First-principles data

Compound; System; Functional; Result
gaseous Sn(allyl)Cl3⁺; doublet, cation of: (allyl)trichlorotin; ωB97X-D3(BJ); zero-point vibrational energy (ZPVE) 2.005 eV
gaseous ScCl2(NiPr2)⁻; doublet, anion of: dichloro(diisopropylamido)scandium; ωB97X-D3(BJ); zero-point vibrational energy (ZPVE) 5.337 eV
gaseous Si(OMe)3(Me-amd); name: (N,N'-dimethylacetamidinato)trimethoxysilane; ωB97X-D3(BJ); zero-point vibrational energy (ZPVE) 7.169 eV
gaseous SiCl3(hmds)⁻; doublet, anion of: (bis(trimethylsilyl)amino)trichlorosilane; ωB97X-D3(BJ); zero-point vibrational energy (ZPVE) 6.408 eV
gaseous LaCl3(CO)⁻; doublet, anion of: carbonyltrichlorolanthanum; ωB97X-D3(BJ); "zero-point vibrational energy (ZPVE) 0.235 eV; highest harmonic frequency ω_max 1924 cm^-1"